Crystal & Symmetry & System & Theory & Mean radial displacement of the defect's first coordination shell (positive outward) [Å] & Largest host-atom relaxation distance [Å] \\
\hline
In2AlP2Sb & P-3m1 & neutral Al vacancy, 24-atom cell & r2SCAN meta-GGA & 0.126 & 0.126 \\
Li4AgF5 & C2/m & neutral Li vacancy (6-fold site), 30-atom cell & DFT (PBEsol) & 0.214 & 0.511 \\
HfN$_2$Ta & Amm2, no. 38 & neutral vacant nitrogen site (VN) (site 2 of 2), 36-atom cell & DFT (PBEsol) & -0.001 & 0.044 \\
MoS$_3$SeTa & P3m1, no. 156 & neutral molybdenum antisite on the tantalum site (MoTa), 24-atom cell & PBE+D3(BJ) & -0.029 & 0.031 \\
Al$_2$GaInO$_6$ & R3, no. 146 & neutral indium antisite on the aluminum site (InAl) (site 1 of 2), 40-atom cell & DFT (PBE) & 0.162 & 0.211 \\
CdMgO$_3$Zn & P3m1, no. 156 & neutral cadmium antisite on the zinc site (CdZn), 24-atom cell & DFT (PBEsol) & 0.098 & 0.110 \\
clausthalite (PbSe) & - & neutral vacant selenium site (VSe), 32-atom cell & DFT (PBE) & 0.025 & 0.025 \\
CoNiPt & P3m1, no. 156 & neutral nickel antisite on the cobalt site (NiCo), 27-atom cell & DFT (PBE) & 0.014 & 0.026 \\
Al$_3$As$_4$Bi$_2$Ga$_3$ & Cm, no. 8 & neutral gallium antisite on the arsenic site (GaAs) (site 2 of 2), 48-atom cell & r2SCAN meta-GGA & -0.025 & 0.117 \\
N$_2$TiZr & R$\bar{3}$m, no. 166 & neutral vacant nitrogen site (VN), 28-atom cell & DFT-LDA & 0.086 & 0.121 \\
SnPb3Se4 & Pm-3m & neutral Pb vacancy, 32-atom cell & DFT (PBEsol) & -0.001 & 0.079 \\
Al$_{10}$MoNb & P312, no. 149 & neutral vacant aluminum site (VAl) (site 3 of 5), 36-atom cell & r2SCAN meta-GGA & -0.017 & 0.148 \\
MoS$_3$SeW & P3m1, no. 156 & neutral vacant tungsten site (VW), 24-atom cell & PBE+D3(BJ) & 0.011 & 0.084 \\
AsGa & P3m1, no. 156 & neutral gallium antisite on the arsenic site (GaAs), 36-atom cell & DFT (PBE) & -0.012 & 0.060 \\
Cd2TiSnO6 & R3 & neutral Cd vacancy (site 1 of 2), 40-atom cell & r2SCAN meta-GGA & 0.100 & 0.155 \\
CoNi3Si8 & Pm-3m & neutral Si vacancy, 24-atom cell & DFT (PBE) & 0.036 & 0.089 \\
CoPd & R$\bar{3}$m, no. 166 & neutral palladium antisite on the cobalt site (PdCo), 32-atom cell & DFT (PBEsol) & 0.049 & 0.051 \\
Al$_4$C$_5$HfZr & R3m, no. 160 & neutral hafnium antisite on the aluminum site (HfAl) (site 2 of 4), 33-atom cell & r2SCAN meta-GGA & 0.093 & 0.142 \\
IrO$_2$ & P4$_2$/mnm, no. 136 & neutral vacant iridium site (VIr), 24-atom cell & DFT (PBEsol) & 0.100 & 0.139 \\
BC2N & P2221 & neutral N vacancy, under -0.8% of biaxial strain in the (010) plane, 64-atom cell & DFT (PBEsol) & 0.067 & 0.142 \\
Mo2S3Se & P-3m1 & neutral S-on-Se antisite, 36-atom cell & PBE+D3(BJ) & -0.033 & 0.034 \\
Al$_3$GaN$_4$ & C222, no. 21 & neutral vacant gallium site (VGa), under -2.4% of biaxial strain in the (110) plane ({100} on the underlying cubic axes), 32-atom cell & DFT (PBEsol) & 0.130 & 0.131 \\
Pb5SeTe4 & I4/mmm & neutral Te vacancy (site 1 of 2), 30-atom cell & DFT (PBEsol) & -0.112 & 0.235 \\
PdSSe & Pca2$_1$, no. 29 & neutral vacant sulfur site (VS), 24-atom cell & rev-vdW-DF2 & -0.151 & 0.479 \\